orthorhombic ordered BiSbS1.5Se1.5 (#26) was studied in rVV10, where its softest optical mode frequency at q = 0 (negative if unstable) equals 15.85 cm^-1.